Formula, Space group, System, Theory, Remark, Lowest optical phonon at the zone centre (negative if imaginary) [cm⁻¹]
tetragonal FeRb2Br4, I4/mmm, -, MACE-MPA-0 (machine-learned potential), not the ground state, 28.34
VWRhNi, Pmmm, on the lattice of VWRhPt, GGA-PBEsol, -, 115.6
tetragonal Ag2YLa, P4/mmm, -, GGA-PBEsol, -, 70.17
rhombohedral GaIr3YGd, R3m, at 12 GPa, r²SCAN, -, 58.45